Calculated properties

- MgSnAsP (I2$_1$2$_1$2$_1$, orthorhombic): r2SCAN (remark: signs depend on the cell's orientation) second-order NLO tensor element d$_{14}$ 74.7 pm/V
- inverse spinel magnesium gallate (Imma, orthorhombic), negative charge carriers (e⁻): HSE06 with spin–orbit coupling Seebeck coefficient at 900 K and a carrier concentration of 1e+18 cm⁻³ -478 μV K⁻¹, Seebeck coefficient at 900 K and a carrier concentration of 1e+19 cm⁻³ -283 μV K⁻¹, Seebeck coefficient at 900 K and a carrier concentration of 1e+20 cm⁻³ -114 μV K⁻¹
- SrBiS2F (P4/nmm): r²SCAN+rVV10 (remark: has imaginary modes; without LO-TO splitting) top zone-centre optical mode 381 1/cm
- ordered CrSe$_{0.5}$S$_{1.5}$ (P3m1, trigonal), at a temperature of 300 K: r²SCAN+rVV10 median speed of heat-carrying phonons along the highest-κ direction 2.9 km/s, median lifetime of heat-carrying phonons along the direction of highest thermal conductivity 20 ps
- SbAsO$_4$ (P2$_1$/m, monoclinic), holes: r²SCAN with spin–orbit coupling Seebeck coefficient at 600 K and a carrier concentration of 1e+18 cm⁻³ 739 μV K⁻¹, Seebeck coefficient at 600 K and a carrier concentration of 1e+19 cm⁻³ 541 μV K⁻¹, Seebeck coefficient at 600 K and a carrier concentration of 1e+20 cm⁻³ 344 μV K⁻¹, Seebeck coefficient at 600 K and a carrier concentration of 1e+21 cm⁻³ 159 μV K⁻¹
- Ba$_2$MgBiAs (Cmc2$_1$, orthorhombic): r²SCAN+rVV10 E$_{hull}$ 23 meV atom⁻¹, cohesive energy 3.52 eV atom⁻¹, ρ$_{calc}$ 5.38 g/cm^3, ΔE$_f$ with SOC -1.136 eV atom⁻¹
- BiNi2FeO6 (R3), at 300 K: r²SCAN+U lattice thermal conductivity along the a axis 9.8 W/mK, b-direction phonon thermal conductivity k$_{ph}$ 9.8 W/mK, c-axis lattice thermal conductivity 10 W/mK
- As2OS2 (P1): r²SCAN+rVV10 average frequency weighted by the As partial VDOS 181 1/cm, average frequency weighted by the O partial VDOS 437 1/cm, average frequency weighted by the S partial VDOS 224 1/cm